Task: estimate the rev-vdW-DF2 on r²SCAN+rVV10 geometries result for the reaction Ge-Se + NH3 → Ge-NH2 + H-Se of one molecule with one Ge-Se bond in GeSe2 in the amorphous state (single reaction site picked for a low TS: breaking bond 2.37 Å, first shell of attacked Ge 4 Se, first shell of leaving Se 2 Ge, angle at leaving atom 101°) (remark: the same calculation in r2SCAN+rVV10 missed its lab check on reaction energies; a learned potential made the glass).
Answer: reaction energy ΔE referenced to the isolated molecule and the bare glass, negative if favorable 0.35 eV

Q: What does HISS give for an O vacancy with added S near the interface of amorphous HfO2 on amorphous InGa3Zn2O8 (0.7 Å into the amorphous InGa3Zn2O8 from interface 1) (remark: one site in one model; a metastable level in HSE06; includes a wider rearrangement of the stack; the same calculation in HSE06 missed its lab check)?
A: The thermodynamic charge-state transition energy (+5/+4) measured from the valence band top of amorphous InGa3Zn2O8 is 2.37 eV.

Q: What does PBEsol on r²SCAN geometries give for a chromium interstitial in titanium silicocarbide (Ti3SiC2) (P63/mmc, hexagonal) (remark: not checked against measurements)?
A: The Cr defect formation energy (reference: elemental bulk Cr) is 2.01 eV.

Task: estimate the PBEsol ΔSCF on r²SCAN+rVV10 geometries result for a C atom (in C2H5; bonded to 3 H and C) of reacted ZnEt2 (split into C2H5Zn (on Ga and O) and C2H5 (on Ga)) on pristine β-Ga2O3(010) (adsorption density 0.73 nm⁻²) (remark: not checked against measurements; the surface is metastable, as it has a lower form; other products may be lower).
Answer: ΔBE(C 1s) relative to the C bonded to 3 H and C in gaseous diethylzinc 0.14 eV